Calculated properties

DD-r²SCAN + one-dimensional multiphonon theory with HSE06 coupling gives a nitrogen dopant on an oxygen site in α-quartz germania (M_tot = 1 μ_B at q = 0, M_tot = 0 μ_B at q = -1) (remark: other routes probably dominate; such values missed their lab check badly, and real capture can be far faster) an electron capture cross-section σ_n at 300 K via direct multiphonon emission, defect charge q = 0 before capture of 5.9e-23 cm².

optB88-vdW//rev-vdW-DF2 gives the elementary step N2H4* → NH2NH* + H* on CH3-covered Ru(0001) with 5.9 preadsorbed CH3 per nm² (1.02 nm² of surface per periodic cell) (remark: not checked against measurements) a reaction energy relative to isolated adsorbed species, without coadsorbate interactions of -0.64 eV.

r²SCAN+rVV10 predicts that the band of the bend of OH bonded to two Al (the highest in wavenumber of 3 such; 5 modes per cell) at the reacting site before the step Ru(dmbd)(CO)3 → Ru(dmbd)(CO)2* + CO (dmbd = 2,3-dimethylbutadiene) on hydroxylated α-Al2O3(0001) slab bearing 15.3 bridging OH per square nanometer of surface (cell covering 1.4 square nanometres) (remark: such values missed their lab check in r2SCAN+rVV10) has an intensity-weighted band centre (harmonic) of 941 cm⁻¹ and a ν̃_harm with H replaced by ²H of 707 cm⁻¹.

ωB97M-V//ωB97X-D3(BJ) gives the gas-phase dissociation NbF5(SMe2)⁻ → NbF4(SMe2) + F⁻ (remark: not checked against measurements) a fragmentation energy at 0 K of 3.58 eV.

B3LYP-D4/C-PCM with 12 explicit outer waters predicts that aqueous [Ba(HO2)(H2O)8]⁺ (capped square antiprismatic, singlet, ligand bound by 1 OH, protonated at coordinated O; ligand, in any protonation state: peroxide) has a mean bond length from Ba to the ligand's OH of 2.830 Å, an average Ba–O distance to the coordinated water molecules of 2.892 Å, a H-bond count with outer waters (solute as donor) of 14 and a number of hydrogen bonds donated to the solute by outer-shell water molecules of 8.

LAK on r²SCAN geometries predicts that an O atom (bonded to 1 Ga and 3 Zn at 1.87 to 2.02 Å) in amorphous In-Ga-Zn oxide (In:Ga:Zn = 1:1:2) (defect-free, quenched sample 8) (remark: such values missed their lab check; a learned potential made the glass) has a nuclear quadrupole coupling constant C_Q of ¹⁷O of -1.69 MHz.

r²SCAN ΔSCF gives a complex of a nitrogen dopant on an arsenic site and a tin dopant on a gallium site in zinc blende gallium arsenide (space group F-43m, no. 216) (charge -1, atom: Ga with 1 N at 1.93 Å and 3 As at 2.45 to 2.55 Å, 1.9 Å from the defect) (remark: such values missed their lab check, which had only other elements; one k-point can split like atoms by about 0.3 eV) a ΔE_B(Ga 2p) relative to the perfect crystal of -0.26 eV, an initial-state component of the gallium 2p XPS chemical shift, referenced to the defect-free host of -0.38 eV and a core-hole screening component of the gallium 2p XPS chemical shift vs. the defect-free crystal of 0.12 eV.

HISS predicts that a complex of a magnesium dopant on a silicon site and a titanium dopant on a silicon site in 4H-silicon carbide (on a hexagonal Si lattice site and a quasi-cubic Si lattice site, respectively, total spin moment 3 μB in the +1 charge state and 2 μB in the 0 charge state) (remark: the spin is unsure; the pair isn't bound at some charges) has a configuration coordinate displacement ΔQ for the +1/0 transition of 0.89 amu^½ Å and a largest shift in atomic position between the relaxed +1 and 0 charge states of 0.10 Å.